HSE06 hybrid DFT predicts that CaMnNiP2 (I-4m2, #119) has an electronic DOS in a window of about ±0.4 eV centered on the Fermi energy of 0.245 states/eV per atom.